Computed values

KNa2AuO2 (space group Pnnm) | DFT-PBE | calculated energy gap: 2.02 eV